compound; space group; system; measured; method; result
Rh2HfSi; Fm-3m; -; -; DFT-r2SCAN; "mass per unit volume 11.46 g cm⁻³; decomposition energy ΔEd (compound minus competing phases) 220 meV atom⁻¹; atomization energy per atom 6.32 eV/atom; electronic density of states at the Fermi level N(EF) 0.86 per eV per atom"
Zr2Dy2O7; Fd-3m; -; Zr2Dy2O7 (fluorite, Fm-3m): density 7.273 g/cm³ (theoretical full density); DFT-r2SCAN; "mass per unit volume 7.15 g cm⁻³; decomposition energy ΔEd (compound minus competing phases) 54 meV atom⁻¹"
ordered CuIn0.5Al0.5Se1.5S0.5; P1; -; -; r²SCAN+rVV10; "mass per unit volume 5.10 g cm⁻³; decomposition energy ΔEd (compound minus competing phases) 24 meV atom⁻¹; atomization energy per atom 3.89 eV/atom"
Sn4Hf5; P63/mcm; -; -; DFT-r2SCAN; "mass per unit volume 11.69 g cm⁻³; decomposition energy ΔEd (compound minus competing phases) -31 meV atom⁻¹; atomization energy per atom 5.42 eV/atom; electronic density of states at the Fermi level N(EF) 0.41 per eV per atom"
vasilite (Pd16S7); -; -; -; DFT-r2SCAN; "mass per unit volume 8.81 g cm⁻³; decomposition energy ΔEd (compound minus competing phases) -3 meV atom⁻¹; atomization energy per atom 4.05 eV/atom; electronic density of states at the Fermi level N(EF) 0.68 per eV per atom"
HgGa4Sb4Te; I-4; -; -; r²SCAN+rVV10; "mass per unit volume 6.11 g cm⁻³; atomization energy per atom 2.80 eV/atom"
La2SnAs; Cmcm; -; -; r²SCAN+rVV10; "mass per unit volume 6.35 g cm⁻³; decomposition energy ΔEd (compound minus competing phases) 20 meV atom⁻¹; atomization energy per atom 5.11 eV/atom; electronic density of states at the Fermi level N(EF) 0.50 per eV per atom"
Ir7Ni3; C2/m; -; -; DFT-r2SCAN; "mass per unit volume 18.96 g cm⁻³; decomposition energy ΔEd (compound minus competing phases) 70 meV atom⁻¹; atomization energy per atom 6.33 eV/atom; electronic density of states at the Fermi level N(EF) 0.95 per eV per atom"
La8V7WO32; P1; -; -; DFT-PBEsol; "mass per unit volume 5.47 g cm⁻³; decomposition energy ΔEd (compound minus competing phases) 36 meV atom⁻¹"
ScAsTe; P4/nmm; -; -; r²SCAN+rVV10; "mass per unit volume 6.22 g cm⁻³; decomposition energy ΔEd (compound minus competing phases) 40 meV atom⁻¹; atomization energy per atom 4.38 eV/atom; electronic density of states at the Fermi level N(EF) 0.31 per eV per atom"
Fe8Co3ZnO16; Cm; -; -; r²SCAN+U; "mass per unit volume 5.27 g cm⁻³; decomposition energy ΔEd (compound minus competing phases) 3 meV atom⁻¹"
GaNi2Fe2; R-3m; -; -; DFT-r2SCAN; "mass per unit volume 8.51 g cm⁻³; decomposition energy ΔEd (compound minus competing phases) 51 meV atom⁻¹; atomization energy per atom 4.46 eV/atom; electronic density of states at the Fermi level N(EF) 0.84 per eV per atom"
Cu3Ti2; I4/mmm; -; -; DFT-r2SCAN; "mass per unit volume 6.97 g cm⁻³; decomposition energy ΔEd (compound minus competing phases) 40 meV atom⁻¹; atomization energy per atom 4.31 eV/atom; electronic density of states at the Fermi level N(EF) 0.53 per eV per atom"
CuSb; P63/mmc; -; -; DFT-PBEsol; "mass per unit volume 8.17 g cm⁻³; decomposition energy ΔEd (compound minus competing phases) 2 meV atom⁻¹; electronic density of states at the Fermi level N(EF) 0.46 per eV per atom"
In2Cd3Se6; R3; -; -; r²SCAN+rVV10; "mass per unit volume 5.45 g cm⁻³; decomposition energy ΔEd (compound minus competing phases) 21 meV atom⁻¹; atomization energy per atom 3.00 eV/atom"
VNb15Mg32O72; P3; -; -; DFT-r2SCAN; "mass per unit volume 4.36 g cm⁻³; decomposition energy ΔEd (compound minus competing phases) 5 meV atom⁻¹; atomization energy per atom 5.99 eV/atom"
Ga24In7SiN32; P-43m; -; -; r²SCANh; "mass per unit volume 6.33 g cm⁻³; decomposition energy ΔEd (compound minus competing phases) 73 meV atom⁻¹"
InSb3Se6; P21/m; -; -; r²SCAN+rVV10; "mass per unit volume 5.73 g cm⁻³; decomposition energy ΔEd (compound minus competing phases) 11 meV atom⁻¹; atomization energy per atom 3.09 eV/atom"
ScSe2S; Cmcm; -; -; r²SCAN+D4; "mass per unit volume 4.85 g cm⁻³; decomposition energy ΔEd (compound minus competing phases) 104 meV atom⁻¹; electronic density of states at the Fermi level N(EF) 0.14 per eV per atom"
V5Ba2O9; P4/mmm; -; -; DFT-r2SCAN; "mass per unit volume 6.12 g cm⁻³; decomposition energy ΔEd (compound minus competing phases) 40 meV atom⁻¹; atomization energy per atom 6.03 eV/atom; electronic density of states at the Fermi level N(EF) 0.32 per eV per atom"
double perovskite lanthanum magnesium titanate; -; -; -; r²SCAN+rVV10; "mass per unit volume 6.12 g cm⁻³; decomposition energy ΔEd (compound minus competing phases) -50 meV atom⁻¹; atomization energy per atom 6.86 eV/atom"
Cu8In4Al4AsTe15; P1; -; -; HSEsol; "mass per unit volume 5.75 g cm⁻³; decomposition energy ΔEd (compound minus competing phases) 30 meV atom⁻¹"
Pt2Hf; Cmcm; -; -; DFT-r2SCAN; "mass per unit volume 18.32 g cm⁻³; decomposition energy ΔEd (compound minus competing phases) 62 meV atom⁻¹; atomization energy per atom 7.02 eV/atom; electronic density of states at the Fermi level N(EF) 0.56 per eV per atom"
rubidium trifluoromethoxide (RbCOF3); P21/c; -; -; r²SCAN+rVV10; "mass per unit volume 3.18 g cm⁻³; decomposition energy ΔEd (compound minus competing phases) -16 meV atom⁻¹; atomization energy per atom 4.52 eV/atom"
Sr7Cu16TiO24; Cm; -; -; DFT-r2SCAN; "mass per unit volume 5.52 g cm⁻³; decomposition energy ΔEd (compound minus competing phases) 107 meV atom⁻¹; atomization energy per atom 4.59 eV/atom"
Ta2Nb3C4F; Cm; no spin; -; DFT-r2SCAN; "mass per unit volume 10.03 g cm⁻³; atomization energy per atom 7.53 eV/atom; electronic density of states at the Fermi level N(EF) 0.395 per eV per atom"
LaPdCuGa2; P4/nmm; -; -; DFT-PBEsol; "mass per unit volume 8.01 g cm⁻³; decomposition energy ΔEd (compound minus competing phases) 23 meV atom⁻¹; electronic density of states at the Fermi level N(EF) 0.71 per eV per atom"
MnHf5Sb2; I4/mcm; -; -; DFT-r2SCAN; "mass per unit volume 11.95 g cm⁻³; decomposition energy ΔEd (compound minus competing phases) 5 meV atom⁻¹; atomization energy per atom 5.47 eV/atom; electronic density of states at the Fermi level N(EF) 0.75 per eV per atom"
NbHf4N5; I4/m; -; -; DFT-r2SCAN; "mass per unit volume 12.72 g cm⁻³; decomposition energy ΔEd (compound minus competing phases) 47 meV atom⁻¹; atomization energy per atom 7.34 eV/atom; electronic density of states at the Fermi level N(EF) 0.22 per eV per atom"
MgZr2Cu; P4/mmm; -; -; revTPSS; "mass per unit volume 5.81 g cm⁻³; electronic density of states at the Fermi level N(EF) 1.05 per eV per atom"
Sn4PtNi2; R-3m; -; -; r²SCAN+rVV10; "mass per unit volume 9.90 g cm⁻³; decomposition energy ΔEd (compound minus competing phases) -2 meV atom⁻¹; atomization energy per atom 4.59 eV/atom; electronic density of states at the Fermi level N(EF) 0.30 per eV per atom"
Bi5Sr3; Fdd2; -; -; DFT-r2SCAN; "mass per unit volume 7.48 g cm⁻³; decomposition energy ΔEd (compound minus competing phases) 37 meV atom⁻¹; atomization energy per atom 2.85 eV/atom; electronic density of states at the Fermi level N(EF) 0.48 per eV per atom"